DFT results

* intermetallic Ir₂Co₃Ag (P3m1): SevenNet-0 (machine-learned potential) bulk modulus B0 218 GPa
* TiTaFeCo (F-43m): GGA-PBEsol bulk modulus B0 215 GPa
* Cd₂ZnS₂Te (Imm2): GGA-PBEsol bulk modulus B0 57 GPa
* calcium rhodium palladium germanide (Ca₂RhPd₃Ge₄) (P-4m2): optB88-vdW bulk modulus B0 93 GPa
* intermetallic Zr₅TaIr₂ (P-4m2): PET-OMat-S (machine-learned potential) bulk modulus B0 150 GPa
* MoCu4Ni3 (Pmm2): r²SCAN bulk modulus B0 192 GPa
* BaSrZn2SiSn (P3m1): GGA-PBEsol bulk modulus B0 46 GPa
* molybdenum tungsten oxide (MoWO₆) (P1): N12 (remark: doubtful) bulk modulus B0 136 GPa